- AgSrBr2Cl (#11): r2SCAN+rVV10 shifted to the HSE06 gap refractive index at 589 nm at 30° to the c axis 1.90, refractive index at 589 nm for light polarized along b 1.94, refractive index at 589 nm in a direction 28° from the a axis 1.95